Calculations on the zirconium selenide Zr2Se [P63/mmc] (ε_biax = +1.5% in the (11-20) plane) with r²SCAN yield a (11-20) out-of-plane strain of -1.328 %.